Calculated properties

At the ωB97X-D3(BJ) level, the reactant complex of the gas-phase ligand exchange Cu(iPr-amd) + BCl3 → CuCl + BCl2N(C(CH3)(NCH(CH3)2))(CH(CH3)2) (singlet; iPr-amd: N,N'-diisopropylacetamidinate) shows a Cu-N distance (bond that the reaction breaks) of 1.94 Å, a Cu-N Mayer bond order (bond that the reaction breaks) of 1.16, a B-Cl distance (bond that the reaction breaks) of 1.84 Å, a B-Cl Mayer bond order (bond that the reaction breaks) of 0.97, a Cu-Cl distance (bond that the reaction forms) of 2.20 Å and a Cu-Cl Mayer bond order (bond that the reaction forms) of 0.50.

According to r2SCAN on HSE06 geometries, a substitutional Ti impurity at the Hf site complexed with a missing Si atom in hafnon (HfSiO4) (charge -3, spin 1/2, about Cs symmetry, nucleus: Hf with 8 O at 1.97 to 2.40 Å, 2.12 Å from the atom with the most spin) has a net spin on the atom (in its Voronoi cell) of -0.007 electrons.